First-principles data

An O atom (bonded to 2 Si at 1.65 to 1.68 Å and 1 La at 2.48 Å; bonded to the added La; 0.6 Å into the amorphous SiO2 from the interface) at an O vacancy with 2 La in place of Hf and Zr beside it (charge 0; 0.8 Å into the orthorhombic Hf0.5Zr0.5O2 from the interface) in a stack of o-Hf$_{0.5}$Zr$_{0.5}$O$_2$(100) on a-SiO$_2$ was studied in HSE06 hybrid DFT (remark: one small model of the interface; the alloy is an ordered stand-in; includes a wider rearrangement of the stack; atoms move off their sites), where its intrinsic-atomic-orbital (IAO) charge of O (ground state) equals -0.88 e.
the reactant complex of the gas-phase protolysis YCp3 + N2H4 → Y(NH2NH)Cp2 + CpH (singlet) was studied in ωB97X-D3(BJ), where its H-C distance (bond that the reaction forms) equals 2.60 Å and its H-C Mayer bond order (bond that the reaction forms) equals 0.00.